Crystal	Space group	System	Method	Remark	Result
Zn4SeS3	P-43m	Pt on Zn's site, an ordered alloy	DFT-r2SCAN	this charge state isn't settled	Pt–S nearest-neighbour bond length for charge +1 2.37 angstrom; displacement of Pt from the lattice site in charge state +1 0.05 angstrom
MoI4* + SiH3* → MoI3* + SiH3I* step on the (110) surface of Mo5Si3 with Si termination	-	-	RPBE//rev-vdW-DF2	this method puts whole depositions too far uphill	reaction energy E_rxn, non-interacting separate adsorbates -1.07 eV
bond scission in SiH2I2* yielding SiHI2* + H* on Si-terminated NbSi2(10-12) after adsorption of an additional 13.7 Si atoms nm⁻²	-	cell cross-section 1.53 nm^2	harmonic transition-state theory on rev-vdW-DF2	this method missed its lab check on clean surfaces' barriers; the layer has a lower arrangement that the search missed	decadic logarithm of the forward rate coefficient in s⁻¹ at 200 °C 7.6; decadic logarithm of the forward rate coefficient in s⁻¹ at 300 °C 8.4; decadic logarithm of the forward rate coefficient in s⁻¹ at 400 °C 9.0; 300 °C reverse rate constant per site at unit coverages, log10(k/s⁻¹) 0.6; log10 of the reactive sticking probability at 300 °C -3.0
chlorinated rutile TiO2(110), with 2.6 terminal Cl and 2.6 bridging Cl per nm²	-	etch step *TiCl + HF(g) → *TiCl-F + H (on 1 O) (HF splitting its H-F bond), 1.15 nm² cell	rev-vdW-DF2//r2SCAN+rVV10	not checked against measurements; a barrierless path may exist; a higher saddle may lie on the way; includes the strain of a crowded layer; sensitive to the slab's thickness; the saddle covers only a later part of the step; the saddle may be that of another motion	reaction barrier with respect to the adsorbed reactant 0.31 eV; ΔETS (relative to the separated reactants) -0.49 eV
wurtzite GaN	P63mc	Li on Ga's site next to interstitial Be, charge +1, spin 1/2, about Cs symmetry, nucleus: Ga with 4 N at 1.93 to 1.95 Å, 1.95 Å from the atom with the most spin, mean of 2 alike	DFT-HSE06	the isotropic part lacks core polarization	A_iso(⁶⁹Ga) -102 MHz; b(⁶⁹Ga) (axial hf term, A∥ = a + 2b) 1.25 MHz
amorphous SiOCN with 11% H (modelled as Si40O40N18C10H14)	-	reaction Si-C + CH3OH → Si-OCH3 + H-C of one molecule with one Si-C bond, at one 1.88 Å bond picked as typical, with the attacked Si bonded to 2 O, 1 N and 1 C, and the leaving C to 2 H and 2 Si at angles of 106°, 106° and 129° to the bond	r2SCAN+rVV10	the glass is a bond-switching model	calculated Eg(Γ) before the molecule arrives 4.34 eV; calculated Γ-point electronic gap of the cell in the initial state (molecule in place, not yet reacted) 4.48 eV; calculated zone-centre energy gap of the cell at the reaction's saddle point 4.31 eV; calculated band gap Eg of the simulation cell (Γ point, product) 4.28 eV
aqueous [Ta(C6H6NO6)(OH)2(H2O)]	-	pentagonal bipyramidal, singlet, ligand bound by 1 amine N and 3 carboxyl O; ligand, in any protonation state: nitrilotriacetate	ωB97M-V/SMD//B3LYP-D4 with no outer waters	-	IAO partial charge of Ta 1.98 e; intrinsic atomic orbital charge on the nitrilotriacetate ligand -1.54 e; mean partial charge per coordinated hydroxide in the intrinsic atomic orbital basis -0.34 e; net IAO charge on the coordinated water molecule 0.25 e; most positive H atomic charge (IAO) 0.452 e
amorphous 3:2:1 indium-gallium-zinc oxide	-	O atom (bonded to 2 In and 1 Ga; 3.11 Å from the defect) at an O vacancy (charge 0; the missing O was bonded to 1 In, 1 Ga and 1 Zn; nearest metals Zn at 1.6 Å, Ga at 1.6 Å, In at 2.2 Å, Ga at 3.2 Å and Ga at 3.7 Å)	LAK on r2SCAN geometries	such values missed their lab check; a learned potential made the glass	¹⁷O quadrupole coupling C_Q (eQV_zz/h) 4.07 MHz
a single N adatom on Al(110)	-	-	transition-state theory on RPBE with r2SCAN+rVV10's prefactor	the same calculation in r2SCAN+rVV10 missed its lab check on barriers	adatom hop rate per path along the easy diffusion direction at 25 °C 310 s⁻¹; adatom hop rate per path along the easy diffusion direction at 100 °C 41000 s⁻¹; adatom hop rate per path along the easy diffusion direction at 250 °C 1.1e+07 s⁻¹; adatom hop rate per path along the easy diffusion direction at 400 °C 2.5e+08 s⁻¹
Br-modified Mo(110) (7.2 Br nm⁻² added to the bare surface)	-	recoil ejection of MoBr from the surface, outward-normal kick to the whole MoBr group incl. shared ligands, 10 Mo-Mo, 1 Mo-Br and 2 Br-Mo bonds to the surface, Mo 2.07 Å below the highest atom, 0.84 nm² cell, 0 K, single trajectory at 11.04 eV recoil	r2SCAN molecular dynamics	-	ΔE_pot(t = 15.76 fs) 1.16 eV; ΔE_pot(t = 32.77 fs) 3.22 eV; ΔE_pot(t = 51.35 fs) 3.95 eV; ΔE_pot(t = 71.94 fs) 4.68 eV; ΔE_pot(t = 99 fs) 5.92 eV; ΔE_pot(t = 128.31 fs) 6.90 eV
reaction Si2H6* → 2 SiH3* on Si-terminated NiSi2(111) precovered with 15.6 Ni per nm²	-	cell cross-section 1.15 nm^2	rev-vdW-DF2	not checked against measurements; the surface itself rearranges; an adsorbate has partly split	reaction energy E_rxn, non-interacting separate adsorbates -0.95 eV
single V adatom on 1L h-BN	-	-	r2SCAN+rVV10	-	shortest adatom–N bond length at the global-minimum site 2.25 angstrom; zad − z_top(clean) at the lowest-energy site 2.32 angstrom; Bader charge in the ground-state adsorption site 0.23 e; magnitude of the adatom's Hirshfeld magnetic moment (spin only) at the lowest-energy site 4.43 μ_B
HfO2/Si(001) stack	-	Si atom (bonded to 1 F at 1.61 Å and 3 Si at 2.34 to 2.40 Å; bonded to the added F; 0.7 Å into the Si from the interface) at a Si dangling bond (backed by three Si) with added F (charge 0; 0.1 Å into the amorphous HfO2 from the interface) in a stack	PBEsol ΔSCF on HSE06 geometries	atoms' shifts narrowly missed their lab check; one small model of the interface; the frozen core made Si's shifts 12% too large in test molecules	Si 2p binding energy minus its mean over interior atoms of the silicon without the defect 0.95 eV; Si 2p ΔBE (initial-state part, ref. mean BE inside the Si without the defect) 0.70 eV; Si 2p XPS shift, screening part (ref. average peak position inside defect-free silicon) 0.25 eV
bulk CoO	Fm-3m	etch reaction CoO(s) + 2 HCl(g) + NH3(g) → CoCl2(NH3)(g) + H2O(g)	HSE06-D3(BJ)//r2SCAN+rVV10	only r2SCAN+rVV10 has a lab check's verdict	overall ΔE per removed atom -0.63 eV
the reaction O2* → 2 O* on Ru(0001) precovered with 2.9 PF3 per nm²	-	1.02 nm² cell	harmonic transition-state theory on RPBE//rev-vdW-DF2	any barrier to entering the layer is left out; the saddle is mainly another motion than the bond's breaking	decadic logarithm of the reactive sticking coefficient at 300 °C in the absence of blocking by the layer 0.0
La2Si2O7 in non-crystalline form	-	reaction Si-O + HCl → Si-Cl + H-O of one molecule with one Si-O bond, one representative 1.69 Å bond, the attacked silicon having 4 O neighbours and the leaving O having 2 Si and 1 La neighbours at 90° and 135° from the bond, pre-reaction complex	r2SCAN+rVV10	a learned potential made the glass; other bonds change too	leaving-group distance d(Si–O_lg) at the attacked Si 1.67 angstrom; Si···Cl separation of the attacked centre and the guest molecule's Cl 3.09 angstrom; distance between the Cl of the molecule and the transferred H 1.34 angstrom; d(O_leaving–H_transferred) 1.56 angstrom
gaseous AsMe2(NHtBu)	-	name: (tert-butylamino)dimethylarsine	binary-encounter-Bethe (BEB) theory on Hartree-Fock orbitals with an ωB97M-V threshold	not checked against measurements	total electron-impact ionization cross section at 10 eV 0.486 Å²; total electron-impact ionization cross section at 12 eV 1.27 Å²; total electron-impact ionization cross section at 15 eV 3.14 Å²; total electron-impact ionization cross section at 20 eV 8.14 Å²; total electron-impact ionization cross section at 30 eV 15.5 Å²; total electron-impact ionization cross section at 50 eV 21.5 Å²
Rh(100) with adsorbed PH2	-	-	rev-vdW-DF2	this method missed its lab check	E_form using PH3 gas and H2 gas as references -2.15 eV
P21/c Hf0.5Zr0.5O2 co-doped with 3.12% Y on the cation sublattice and 1.56% F on the anion sublattice	-	σ = 0, single SQS configuration, Zr16Hf15YO63F	DFT (LDA)	not checked against measurements	shortest edge length of the pseudo-cubic unit cell 5.081 angstrom; length of the middle pseudocubic axis 5.166 angstrom; length of the longest pseudocubic cell edge 5.240 angstrom
N replacing O, plus added H, near the interface of an amorphous Al2O3 layer on amorphous InGaZnO4	-	within non-crystalline InGaZnO4, 0.2 Å from interface no. 1	DFT-r2SCAN	one site in one model; one charge is only metastable; the glass itself may hold the carrier; the passivant doesn't stay bonded at the defect; includes a wider rearrangement of the stack; its depth differs with its charge; the same calculation in HSE06 missed its lab check	(+5/+4) charge transition level above the a-InGaZnO4 VBM 1.53 eV
amorphous 2:3:1 indium-gallium-zinc oxide	-	Ga atom (bonded to 5 O; 2.64 Å from the defect) at interstitial H (charge -1; as a hydroxyl; nearest metals Zn at 2.4 Å, Ga at 2.6 Å, In at 2.7 Å, In at 2.8 Å and Ga at 3.0 Å)	DFT-r2SCAN	not checked against measurements; a learned potential made the glass; it may ionize in a larger cell; metals trap two of the electrons, and in HSE06 such forms are almost never as stable as charge +1; without the cell's charged background, about 0.2 eV higher per unit of positive charge; with the core hole its sign may differ	initial-state Ga 1s core-level binding energy shift relative to the Ga average in the defect-free film -0.03 eV; Ga 1s BE shift (initial state only, same atom, defective minus pristine) -0.15 eV
V on Zr's site in amorphous ZrB2	-	mean over sites	PBEsol on r2SCAN geometries	not checked against measurements; a learned potential made the glass; some hops differ from the host atom's; sites were chosen for an easy hop of the host's atom	binding energy with an adjacent zirconium vacancy, positive when binding is favorable -0.11 eV; vacancy-hop activation energy relative to Zr self-diffusion (migration barrier difference minus binding energy) 0.48 eV
amorphous In-Zn oxide (In:Zn = 1:5)	-	O atom (bonded to 2 In and 3 Zn; 3.82 Å from the defect) at an O vacancy with one H 2.7 Å away (charge -1; as H on metal; the missing O was bonded to 4 Zn; the metals nearest to the vacant site are Zn at 1.6 Å, Zn at 1.7 Å, Zn at 1.7 Å, Zn at 2.8 Å and Zn at 3.1 Å)	DFT-r2SCAN	not checked against measurements; a learned potential made the glass; metals trap two of the electrons, and in HSE06 such forms are almost never as stable as charge +1; without the cell's charged background, about 0.2 eV higher per unit of positive charge; with the core hole its sign may differ	initial-state O 1s core-level binding energy shift relative to the O average in the defect-free film 0.20 eV; O 1s BE shift (initial state only, same atom, defective minus pristine) -0.18 eV
SiH2Cl2 on amorphous Ta2O5 with 4.7 OH/nm²	-	adsorbed as the whole molecule, 0.79 per square nanometre	r2SCAN+rVV10	one small patch, and a learned potential made the glass; the surface is metastable, as it has a lower form; at best metastable, as a reacted form is lower in r2SCAN+rVV10	shortest bond from adsorbate Si to surface O 1.85 angstrom; shortest O-H···Cl hydrogen bond length, from surface H to acceptor Cl 1.91 angstrom; largest change in Si-Cl bond length on adsorption 0.309 angstrom; largest change in Si-H bond length on adsorption -0.004 angstrom
A-La2O3	-	substitutional Ni impurity at the La site, M_tot = 3 μ_B at q = 0, M_tot = 2 μ_B at q = -1	DD-r2SCAN	-	(0/-1) thermodynamic transition level above the valence band edge 2.01 eV; (0/-1) thermodynamic transition level below the conduction band edge 4.02 eV
wurtzite AlN(0001) capacitor with short-circuited Pt(111) electrodes	-	8 cation planes thick, fcc Pt strained to fit the film, abrupt single-domain model, with 1 N added for each outermost cation at its top interface, polarized away from the top interface	r2SCAN+rVV10	the same calculation in HSE06 missed its lab check; an electrode reconstructed	electron barrier height for polarization directed away from the interface 4.04 eV; electron barrier Φe at the interface with positive bound polarization charge 3.53 eV; hole injection barrier at the electrode from which the polarization points away 0.88 eV; hole Schottky barrier height with polarization pointing toward the interface 1.38 eV
gaseous Zr(C6H6NO)2(OiPr)2 (C6H6NO has SMILES Cc1cccc([O-])n1)	-	of the crystal in space group P21/c, Z = 8 (primitive cell), hypothetical packing adopted from the Ti analogue	rev-vdW-DF2	-	total dipole moment 2.83 D; d_avg(Zr–O) 2.041 angstrom; d_avg(Zr–N) 2.383 angstrom
tetragonal (P42/nmc) ZrO2 with Ge on 3.12% of the cation sites and Ti on 3.12% of the cation sites	-	stress-free, one quasi-random Zr30GeTiO64 cell	HSE06 on r2SCAN+rVV10 geometries	not checked against measurements	calculated band gap (counting any defect levels) 5.1 eV
4H-SiC	-	native C interstitial paired with a substitutional Ga impurity at the Si site, 4H polytype, charge 0, spin 1/2, on the quasi-cubic site of Si, about Cs symmetry, nucleus: Ga with 5 C at 1.96 to 2.21 Å, part of the defect, 2.2 Å from the atom with the most spin	PBEsol on HSE06 geometries	-	⁶⁹Ga quadrupole coupling constant 65.2 MHz; spin-up minus spin-down electron count in the atom's Voronoi cell 0.000 electrons
amorphous gallium-zinc oxide (2:1 Ga:Zn)	-	Ga atom (with a share of the trapped electrons; neighbours O at 1.86, 1.87 and 1.92 Å; nearest metal Ga at 2.43 Å; 2.77 Å from the defect) at an O vacancy (charge 0; the missing O was bonded to 3 Ga; nearest metals Ga at 1.4 Å, Ga at 2.2 Å, Ga at 2.8 Å, Zn at 3.3 Å and Ga at 3.3 Å)	LAK ΔSCF on r2SCAN geometries	not checked against measurements; a learned potential made the glass	Ga 2p core-level binding energy shift relative to the Ga average in the defect-free film -0.72 eV
amorphous Na2Si2O5	-	one H2O molecule, at one cell's bottleneck, in a ring of 1 Na, 5 Si and 6 O atoms, centred 2.21 Å from the nearest atom of the undisturbed glass, closest contact H to O 1.58 Å	r2SCAN on r2SCAN+rVV10 geometries	not checked against measurements; a learned potential made the glass; for the intact gas, which may also react with the glass; a lower path may be missing	percolation barrier for permeation through the glass, measured from the free gas 0.24 eV; activation energy for diffusion, from the most stable site to the top of the easiest path through the glass 1.38 eV
amorphous InGaZnO4 slab bearing 6.9 OH per square nanometer of surface	-	band of the bend of OH bonded to Ga and In (mixed with the bend of NH bonded to C and Si; the lower in wavenumber of 2 such; one mode per cell) at the reacting site before the step O-SiH2(NHtBu)* + H2O → O-SiH2(OH)* + tBuNH2 (earlier: SiH2(NHtBu)2 binds at O-H and loses NHtBu as tBuNH2), supercell cross-section 1.2 nm²	r2SCAN+rVV10	such values missed their lab check in r2SCAN+rVV10; one small patch, and a learned potential made the glass	band position (harmonic approximation) 678 1/cm